Computed values

L12 Pt3Sn (Pm-3m), Y substituting for Sn, 1 in 8 by TM => density of states within about 0.4 eV of the Fermi level 0.388 states/eV per atom
Zr-Nb-Ir compound ZrNbIr10 (C2/m) by BEEF-vdW => density of states within about 0.4 eV of the Fermi level 0.816 states/eV per atom
yttrium zirconium nitride YZrN2 (P4/mmm), neutral point defect Zr_{Y}, 32 atoms per supercell by mBEEF => density of states within about 0.4 eV of the Fermi level 0.247 states/eV per atom
Co-Sn compound CoSn2 (I4/mcm) by DFT (LDA) => density of states within about 0.4 eV of the Fermi level 0.557 states/eV per atom
MgTiIrRh (F-43m), neutral Ir vacancy, 32-atom cell by DFT-r2SCAN => density of states within about 0.4 eV of the Fermi level 0.322 states/eV per atom
Ta-Nb-W-Co compound Ta2NbWCo8 (P3m1), neutral point defect Nb_{Ta} (next to 12 Co, 3 Ta and 1 W), 36 atoms per supercell by DFT-HSE06 (remark: doubtful: the cells may be in different spin or electronic states, so their differences needn't come from the stated change) => density of states within about 0.4 eV of the Fermi level 0.473 states/eV per atom, spin polarisation near the Fermi level -0.31 %, net spin moment of the cell 55.39 μB, largest spin moment on one atom 2.212 μB
titanium silicide TiSi2 (P3_212), point defect Mg_{Ti}, 1 of 9 replaced by HSE03+SOC => density of states within about 0.4 eV of the Fermi level 0.335 states/eV per atom
iridium nickel silicide Ir3Ni5Si8 (Cm) by DFT-HSE06 => density of states within about 0.4 eV of the Fermi level 0.142 states/eV per atom